{"formula": "rock-salt vanadium(IV) carbide", "sg": "Fm3̄m, cubic", "case": "(001) in-plane biaxial strain of -0.8%", "xc": "GGA-PBEsol", "crystal density [g/cm3]": 6.016, "average distance from each atom to its closest neighbor [Å]": 2.048, "shortest C–neighbor distance in the first coordination shell [Å]": 2.048, "maximum distance from C to its first-shell neighbors [Å]": 2.071, "strain perpendicular to the (001) plane [%]": 0.323, "experiment": "unstrained VC (Fm-3m): density 5700 kg/m³, or 5.7 g/cm³"}